First-principles data

r²SCAN run on Pb5SnS2Se4 (C2/m, no. 12) (remark: doubtful: the cell and its end members may not have kept one structure) finished: enthalpy of mixing ΔH_mix from the Immm end members Pb3SSe2 and Sn3SSe2 = 4.115 meV atom⁻¹